Computed values

We ran r2SCAN+SOC on the (100) surface plane of AuCu2SiS4 (I-42m, No. 121) (13.4 Å thin film) and found that its work function is 6.21 eV.
When the (110) surface plane of RuNi2Ga3 (P4/mmm, No. 123) (8.5 Å thin film) is calculated with hybrid DFT (HSE06), the work function is 4.81 eV.